Computed values

| formula | space group | method | remark | formation energy [eV atom⁻¹] |
|---|---|---|---|---|
| NaC₂O₂ | C2/m | AM05 | doubtful | -0.99 |
| ordered Cs₂S₀.₅Te₀.₅ | R-3m | DFT-LDA | doubtful: it includes the strain energy of another functional's geometry | -1.09 |
| Al₃As₂Bi | Imm2 | PBEsol+D3 | doubtful: it includes the strain energy of another functional's geometry | -0.21 |
| HfKF₅ | Immm | SG4 | doubtful: it includes the strain energy of another functional's geometry | -3.51 |
| MgBi2HfO6 | R3 | SCAN | doubtful: it includes the strain energy of another functional's geometry | -2.35 |
| BiSrBaF | P4/nmm | r2SCAN+D3(BJ) | - | -2.17 |
| Te₄Bi₃AsSe₂ | Cm | PET-OMat-S+D3(BJ) (machine-learned potential) | - | -0.23 |
| In₂CaS₃O | Cm | GGA-PBEsol | - | -1.24 |
| NiCoPd₂Ca₂P₄ | C222 | HSE | - | -0.88 |
| Sc₄SnS₇ | P-3m1 | r2SCAN+rVV10 | - | -1.91 |
| Ca₂AgBr₅ | C2/c | DFT-LDA | doubtful: it includes the strain energy of another functional's geometry | -1.94 |
| LiKGeF₆ | P312 | SOGGA11 | doubtful: it includes the strain energy of another functional's geometry | -2.56 |
| TiHf₂O₆ | P-3m1 | HSE06+D3(BJ) | - | -3.19 |
| PdNiRh₄La₂B₂ | I4/mmm | rev-vdW-DF2 | doubtful: it includes the strain energy of another functional's geometry | -0.66 |
| IrCa₂Si | Amm2 | HSE | doubtful: it includes the strain energy of another functional's geometry | -0.58 |
| Al₉NbTaHf | Fmm2 | MACE-MPA-0 (machine-learned potential) | - | -0.39 |
| Pd₃S | Cmcm | vdW-DF-cx | doubtful: it includes the strain energy of another functional's geometry | -0.26 |
| LuLaCdSiO₆ | R3 | BEEF-vdW | - | -2.74 |
| Mo₅W₂Ta | I4/mmm | r2SCAN+SOC | - | -0.07 |
| CoBa₂Si | R3m | HSE | - | 0.05 |
| TiTaC | P31m | HSE | - | -0.69 |
| ScTaAg | P4/nmm | HSE | doubtful: it includes the strain energy of another functional's geometry | -0.12 |
| Al₄InAs₄Sb | Imm2 | DFT-LDA | doubtful: it includes the strain energy of another functional's geometry | -0.35 |
| ordered Cs₀.₅Li₂.₅Bi | P3m1 | SG4 | - | -0.45 |